Q: What does GGA-PBE give for NbReSe4 in P-6m2, No. 187 (remark: doubtful: it includes the strain energy of another functional's geometry)?
A: The formation energy is -0.46 eV per atom.

Task: estimate the GGA-PBEsol result for Cd2Ga3Al3 in P-4m2, No. 115.
Answer: formation energy 0.09 eV per atom

Q: What does GGA-PBEsol give for Cd3Se2Te in P3m1 (P3m1 order with 17% unlike pairs)?
A: The formation energy is -0.48 eV per atom.

Task: estimate the SevenNet-0 (machine-learned potential) result for NaPt3Al in P6/mmm, No. 191.
Answer: formation energy -0.62 eV per atom

Q: What does DFT-LDA give for SnPbGe2 in P-4m2, No. 115 (remark: doubtful: it includes the strain energy of another functional's geometry)?
A: The formation energy is 0.15 eV per atom.

Task: estimate the DFT-LDA result for Pb6S3Se2Te in P2/m (remark: doubtful: it includes the strain energy of another functional's geometry).
Answer: formation energy -0.50 eV per atom

Task: estimate the r²SCAN result for InGa2Al3N6 in P3m1 (remark: doubtful: it includes the strain energy of another functional's geometry).
Answer: formation energy -1.03 eV per atom

Q: What does GGA-PBEsol give for L11 CuPt in R-3m?
A: The formation energy is -0.15 eV per atom.